Crystal & Functional & Remark & log10(k$_f$/s⁻¹) at 200 °C & log10(k$_f$/s⁻¹) at 300 °C & log10(k$_f$/s⁻¹) at 400 °C & log10(k$_{rev}$/s⁻¹) at 300 °C, per site at unit coverages \\
\hline
H elimination from cyclo[CH$_2$CHCHCHCHCH]* to give C$_6$H$_6$* and H* on the (111) facet of Mo & harmonic transition-state theory on r²SCAN+rVV10//rev-vdW-DF2 & the same calculation in rev-vdW-DF2 missed its lab check on barriers & 12.4 & 12.6 & 12.6 & 4.5 \\